{"compound": "amorphous In-Zn-O with In:Zn = 1:2", "system": "O atom (bonded to 1 In and 3 Zn; 3.52 Å from the defect) at an O vacancy (charge 0; the missing O was bonded to 2 In and 2 Zn; nearest metals Zn at 1.5 Å, Zn at 1.6 Å, In at 2.3 Å, In at 2.6 Å and Zn at 2.9 Å)", "method": "HSE06 on r2SCAN geometries", "remark": "such values missed their lab check; a learned potential made the glass", "quadrupole coupling C_Q of ¹⁷O [MHz]": 3.68}
{"compound": "amorphous Ga-Zn-O with Ga:Zn = 1:1", "system": "O atom (bonded to 2 Ga and 1 Zn; 3.08 Å from the defect) at an O vacancy holding one H (charge -1; as H on metal; the missing O was bonded to 1 Ga and 2 Zn; nearest metals Ga at 1.7 Å, Zn at 2.0 Å, Zn at 2.3 Å, Zn at 2.8 Å and Ga at 3.6 Å)", "method": "r2SCAN meta-GGA", "remark": "such values missed their lab check; a learned potential made the glass; it may ionize in a larger cell; metals trap two of the electrons", "quadrupole coupling C_Q of ¹⁷O [MHz]": 4.92, "field-gradient asymmetry η": 0.40}
{"compound": "amorphous In-Ga-Zn oxide (In:Ga:Zn = 1:3:6)", "system": "O atom (bonded to 1 In and 3 Zn at 1.90 to 2.07 Å), defect-free, quenched sample 7", "method": "r2SCAN with semicore states", "remark": "such values missed their lab check; a learned potential made the glass", "quadrupole coupling C_Q of ¹⁷O [MHz]": -1.27}
{"compound": "amorphous In-Ga-O with In:Ga = 3:1", "system": "O atom (bonded to 1 In and 2 Ga; 2.55 Å from the defect) at an O vacancy holding one H (charge +1; as H on metal; the missing O was bonded to 2 In and 2 Ga; nearest metals Ga at 1.9 Å, In at 2.3 Å, Ga at 2.4 Å, In at 2.5 Å and Ga at 3.4 Å)", "method": "LAK on r2SCAN geometries", "remark": "such values missed their lab check; a learned potential made the glass; the structure isn't a minimum in HSE06; includes a lasting rearrangement of the glass; the sign means little, as η is near 1", "quadrupole coupling C_Q of ¹⁷O [MHz]": -4.81}
{"compound": "amorphous In-Ga-Zn oxide (In:Ga:Zn = 1:1:4)", "system": "O atom (bonded to 4 Zn at 1.94 to 1.99 Å), defect-free, quenched sample 6", "method": "r2SCAN with semicore states", "remark": "such values missed their lab check; a learned potential made the glass; the sign means little, as η is near 1", "quadrupole coupling C_Q of ¹⁷O [MHz]": -2.01}
{"compound": "amorphous Ga-Zn-O with Ga:Zn = 1:5", "system": "O atom (bonded to 1 Ga and 3 Zn at 1.88 to 2.01 Å), sample 3, generated by quenching, no defect introduced", "method": "r2SCAN with semicore states", "remark": "such values missed their lab check; a learned potential made the glass", "quadrupole coupling C_Q of ¹⁷O [MHz]": 1.49}
{"compound": "amorphous In-Ga-Zn-O (In:Ga:Zn = 1:4:1)", "system": "O atom (bonded to 3 Ga; to 1 In and 2 Ga without the defect; 2.40 Å from the defect) at an O vacancy holding two H (charge 0; as two H on metals; the missing O was bonded to 1 In, 1 Ga and 1 Zn; nearest metals Ga at 1.7 Å, Zn at 2.1 Å, In at 2.3 Å, Ga at 3.3 Å and Ga at 3.7 Å)", "method": "LAK on r2SCAN geometries", "remark": "such values missed their lab check; a learned potential made the glass", "quadrupole coupling C_Q of ¹⁷O [MHz]": 6.83}
{"compound": "amorphous Ga-Zn-O with Ga:Zn = 5:1", "system": "O atom (bonded to 2 Ga and 1 Zn at 1.81 to 2.02 Å), sample 3, generated by quenching, no defect introduced", "method": "r2SCAN with semicore states", "remark": "such values missed their lab check; a learned potential made the glass", "quadrupole coupling C_Q of ¹⁷O [MHz]": 4.07}
{"compound": "Ga2O3 (amorphous)", "system": "O atom (bonded to 3 Ga at 1.80 to 2.03 Å), sample 8, generated by quenching, no defect introduced", "method": "LAK on r2SCAN geometries", "remark": "such values missed their lab check; a learned potential made the glass", "quadrupole coupling C_Q of ¹⁷O [MHz]": 4.63}
{"compound": "amorphous In-Ga-O with In:Ga = 1:5", "system": "O atom (bonded to 1 In and 2 Ga at 1.83 to 2.13 Å), sample 6, generated by quenching, no defect introduced", "method": "LAK on r2SCAN geometries", "remark": "such values missed their lab check; a learned potential made the glass", "quadrupole coupling C_Q of ¹⁷O [MHz]": 5.80}
{"compound": "amorphous In-Zn-O with In:Zn = 1:1", "system": "O atom (bonded to 3 In and 2 Zn at 2.09 to 2.32 Å), sample 6, generated by quenching, no defect introduced", "method": "LAK on r2SCAN geometries", "remark": "such values missed their lab check; a learned potential made the glass", "quadrupole coupling C_Q of ¹⁷O [MHz]": 0.98}
{"compound": "amorphous In-Zn-O with In:Zn = 1:3", "system": "O atom (bonded to 2 In and 2 Zn; 3.42 Å from the defect) at an O vacancy with one H 3.5 Å away (charge -1; as H on metal; the missing O was bonded to 1 In and 3 Zn; the metals nearest to the vacant site are Zn at 1.5 Å, Zn at 2.0 Å, Zn at 2.1 Å, In at 2.1 Å and In at 3.5 Å)", "method": "HSE06 on r2SCAN geometries", "remark": "such values missed their lab check; a learned potential made the glass; it may ionize in a larger cell; metals trap two of the electrons, and in HSE06 such forms are almost never as stable as charge +1", "quadrupole coupling C_Q of ¹⁷O [MHz]": -1.58}
{"compound": "amorphous In-Ga-Zn-O (In:Ga:Zn = 1:2:1)", "system": "O atom (bonded to 3 In and 1 Zn; 2.90 Å from the defect) at an O vacancy with one H 3.9 Å away (charge -1; as H on metal; the missing O was bonded to 2 Ga and 1 Zn; the metals nearest to the vacant site are Ga at 1.3 Å, Ga at 2.1 Å, In at 2.1 Å, Ga at 3.3 Å and Ga at 3.4 Å)", "method": "HSE06 on r2SCAN geometries", "remark": "such values missed their lab check; a learned potential made the glass; metals trap two of the electrons, and in HSE06 such forms are almost never as stable as charge +1", "quadrupole coupling C_Q of ¹⁷O [MHz]": 2.53}
{"compound": "amorphous In-Ga-O with In:Ga = 1:2", "system": "O atom (bonded to 1 In and 2 Ga; 2.87 Å from the defect) at an O vacancy with one H 2.3 Å away (charge -1; as H on metal; the missing O was bonded to 1 In and 3 Ga; the metals nearest to the vacant site are Ga at 1.6 Å, Ga at 1.7 Å, Ga at 2.3 Å, In at 2.7 Å and Ga at 3.3 Å)", "method": "LAK on r2SCAN geometries", "remark": "such values missed their lab check; a learned potential made the glass; metals trap two of the electrons, and in HSE06 such forms are almost never as stable as charge +1", "quadrupole coupling C_Q of ¹⁷O [MHz]": 5.35}
{"compound": "amorphous In-Ga oxide (In:Ga = 2:1)", "system": "O atom (bonded to 2 In and 1 Ga; to 2 In and 2 Ga without the defect; 3.64 Å from the defect) at an O vacancy holding one H (charge -1; as H on metal; the missing O was bonded to 2 In and 2 Ga; nearest metals In at 1.9 Å, Ga at 2.1 Å, In at 2.2 Å, Ga at 2.3 Å and Ga at 3.4 Å)", "method": "HSE06 on r2SCAN geometries", "remark": "such values missed their lab check; a learned potential made the glass; it may ionize in a larger cell; metals trap two of the electrons, and in HSE06 such forms are almost never as stable as charge +1; includes a lasting rearrangement of the glass", "quadrupole coupling C_Q of ¹⁷O [MHz]": 6.38}
{"compound": "amorphous In-Ga-Zn-O (In:Ga:Zn = 3:2:1)", "system": "O atom (bonded to 2 In and 1 Ga; 3.08 Å from the defect) at interstitial H (charge +1; as a hydroxyl; nearest metals Ga at 2.4 Å, In at 2.5 Å, In at 2.8 Å, In at 2.9 Å and In at 3.0 Å)", "method": "LAK on r2SCAN geometries", "remark": "such values missed their lab check; a learned potential made the glass", "quadrupole coupling C_Q of ¹⁷O [MHz]": 4.90}
{"compound": "amorphous In-Ga-O with In:Ga = 1:1", "system": "O atom (bonded to 3 In and 1 Ga at 1.94 to 2.25 Å), sample 8, generated by quenching, no defect introduced", "method": "r2SCAN with semicore states", "remark": "such values missed their lab check; a learned potential made the glass; the sign means little, as η is near 1", "quadrupole coupling C_Q of ¹⁷O [MHz]": -2.15}
{"compound": "reduced-density amorphous InGaZnO4 (ρ = 5.53 g cm⁻³)", "system": "O atom (bonded to 1 In, 1 Ga and 2 Zn; 3.14 Å from the defect) at an O vacancy with one H 2.7 Å away (charge -1; as H on metal; the missing O was bonded to 2 In and 1 Zn; the metals nearest to the vacant site are Zn at 1.7 Å, In at 1.7 Å, In at 2.3 Å, Zn at 3.2 Å and In at 3.3 Å)", "method": "LAK on r2SCAN geometries", "remark": "such values missed their lab check; a learned potential made the glass; metals trap two of the electrons, and in HSE06 such forms are almost never as stable as charge +1; the sign means little, as η is near 1", "quadrupole coupling C_Q of ¹⁷O [MHz]": 3.91}
{"compound": "amorphous Ga-Zn-O with Ga:Zn = 2:1", "system": "O atom (bonded to 2 Ga and 1 Zn; 2.62 Å from the defect) at an O vacancy holding one H (charge +1; as H on metal; the missing O was bonded to 2 Ga and 1 Zn; nearest metals Ga at 2.1 Å, Zn at 2.4 Å, Ga at 2.5 Å, Ga at 2.6 Å and Zn at 3.2 Å)", "method": "LAK on r2SCAN geometries", "remark": "such values missed their lab check; a learned potential made the glass", "quadrupole coupling C_Q of ¹⁷O [MHz]": 4.87}
{"compound": "amorphous In-Zn-O with In:Zn = 2:1", "system": "O atom (bonded to 4 In; 3.88 Å from the defect) at interstitial H (charge -1; as a hydroxyl; nearest metals In at 2.4 Å, In at 2.6 Å, Zn at 2.7 Å, Zn at 2.7 Å and In at 2.8 Å)", "method": "r2SCAN meta-GGA", "remark": "such values missed their lab check; a learned potential made the glass; it may ionize in a larger cell; metals trap two of the electrons, and in HSE06 such forms are almost never as stable as charge +1", "quadrupole coupling C_Q of ¹⁷O [MHz]": 1.78, "field-gradient asymmetry η": 0.61}
{"compound": "amorphous In-Zn-O with In:Zn = 1:5", "system": "O atom (neighbours Zn at 1.90 Å (which has 4 O), Zn at 1.95 Å (4 O), In at 2.06 Å (5 O); 2.81 Å from the defect) at an O vacancy holding two H (charge 0; as two H on metals; the missing O was bonded to 4 Zn; nearest metals Zn at 1.9 Å, Zn at 1.9 Å, Zn at 2.3 Å, Zn at 2.4 Å and Zn at 3.1 Å)", "method": "LAK on r2SCAN geometries", "remark": "such values missed their lab check; a learned potential made the glass", "quadrupole coupling C_Q of ¹⁷O [MHz]": 2.09, "field-gradient asymmetry η": 0.79}
{"compound": "amorphous In-Ga-Zn-O (In:Ga:Zn = 1:3:2)", "system": "O atom (bonded to 2 In and 1 Zn; to 2 In and 2 Zn without the defect; 3.78 Å from the defect) at interstitial H (charge +1; as a hydroxyl; nearest metals Ga at 2.3 Å, Zn at 2.4 Å, Zn at 2.4 Å, Ga at 2.7 Å and Zn at 2.7 Å)", "method": "r2SCAN meta-GGA", "remark": "such values missed their lab check; a learned potential made the glass", "quadrupole coupling C_Q of ¹⁷O [MHz]": 4.13, "field-gradient asymmetry η": 0.43}
{"compound": "amorphous In-Ga-Zn oxide (In:Ga:Zn = 10:1:1)", "system": "O atom (bonded to 4 In; 3.33 Å from the defect) at interstitial H (charge +1; as a hydroxyl; nearest metals In at 2.7 Å, In at 2.7 Å, In at 2.9 Å, Zn at 3.1 Å and In at 3.1 Å)", "method": "HSE06 on r2SCAN geometries", "remark": "such values missed their lab check; a learned potential made the glass", "quadrupole coupling C_Q of ¹⁷O [MHz]": -1.66}
{"compound": "amorphous Ga-Zn-O with Ga:Zn = 1:2", "system": "O atom (bonded to 4 Zn; 3.72 Å from the defect) at an O vacancy (charge 0; the missing O was bonded to 1 Ga and 3 Zn; nearest metals Zn at 1.4 Å, Ga at 1.7 Å, Zn at 1.9 Å, Zn at 2.4 Å and Zn at 3.4 Å)", "method": "r2SCAN meta-GGA", "remark": "such values missed their lab check; a learned potential made the glass", "quadrupole coupling C_Q of ¹⁷O [MHz]": 2.20, "field-gradient asymmetry η": 0.56}
{"compound": "amorphous In-Ga-Zn-O (In:Ga:Zn = 4:1:1)", "system": "O atom (bonded to 2 In, 1 Ga and 1 Zn; 2.48 Å from the defect) at interstitial H (charge -1; as H on metal; nearest metals In at 1.8 Å, Zn at 2.0 Å, In at 2.6 Å, Ga at 3.0 Å and Ga at 3.2 Å)", "method": "LAK on r2SCAN geometries", "remark": "such values missed their lab check; a learned potential made the glass; usually not the lowest form at this charge", "quadrupole coupling C_Q of ¹⁷O [MHz]": -3.07}
{"compound": "amorphous In-Ga-Zn-O (In:Ga:Zn = 3:1:1)", "system": "O atom (bonded to 2 In, 1 Ga and 1 Zn at 1.85 to 2.25 Å), sample 8, generated by quenching, no defect introduced", "method": "LAK on r2SCAN geometries", "remark": "such values missed their lab check; a learned potential made the glass", "quadrupole coupling C_Q of ¹⁷O [MHz]": 2.48}
{"compound": "amorphous In-Ga-Zn oxide (In:Ga:Zn = 5:1:6)", "system": "O atom (bonded to 2 In and 2 Zn; 3.36 Å from the defect) at an O vacancy (charge 0; the missing O was bonded to 4 Zn; nearest metals Zn at 1.5 Å, Zn at 1.6 Å, Zn at 1.7 Å, Zn at 2.9 Å and Zn at 3.2 Å)", "method": "LAK on r2SCAN geometries", "remark": "such values missed their lab check; a learned potential made the glass", "quadrupole coupling C_Q of ¹⁷O [MHz]": 4.97}
{"compound": "amorphous In-Ga-Zn-O (In:Ga:Zn = 2:1:2)", "system": "O atom (bonded to 2 In and 2 Zn at 1.96 to 2.25 Å), sample 7, generated by quenching, no defect introduced", "method": "LAK on r2SCAN geometries", "remark": "such values missed their lab check; a learned potential made the glass", "quadrupole coupling C_Q of ¹⁷O [MHz]": 1.25}
{"compound": "amorphous In-Ga-Zn-O (In:Ga:Zn = 2:1:3)", "system": "O atom (bonded to 1 In, 1 Ga and 2 Zn; 3.71 Å from the defect) at interstitial H (charge +1; as a hydroxyl; nearest metals Zn at 2.4 Å, Zn at 2.5 Å, In at 2.5 Å, Ga at 2.7 Å and In at 2.7 Å)", "method": "HSE06 on r2SCAN geometries", "remark": "such values missed their lab check; a learned potential made the glass; includes a lasting rearrangement of the glass; the sign means little, as η is near 1", "quadrupole coupling C_Q of ¹⁷O [MHz]": -3.42}
{"compound": "amorphous In-Ga-Zn-O (In:Ga:Zn = 2:3:1)", "system": "O atom (bonded to 3 In and 1 Ga; to 2 In and 1 Ga without the defect; 3.40 Å from the defect) at an O vacancy (charge +2; the missing O was bonded to 1 In and 2 Ga; nearest metals In at 2.0 Å, Ga at 2.3 Å, Ga at 2.5 Å, Ga at 3.5 Å and Ga at 3.7 Å)", "method": "r2SCAN meta-GGA", "remark": "such values missed their lab check; a learned potential made the glass; includes a lasting rearrangement of the glass", "quadrupole coupling C_Q of ¹⁷O [MHz]": -2.64, "field-gradient asymmetry η": 0.24}
{"compound": "In2O3 (amorphous)", "system": "O atom (bonded to 4 In; 3.98 Å from the defect) at an O vacancy holding one H (charge +1; as H on metal; the missing O was bonded to 4 In; nearest metals In at 2.3 Å, In at 2.4 Å, In at 2.5 Å, In at 2.5 Å and In at 3.0 Å)", "method": "HSE06 on r2SCAN geometries", "remark": "such values missed their lab check; a learned potential made the glass", "quadrupole coupling C_Q of ¹⁷O [MHz]": 1.98}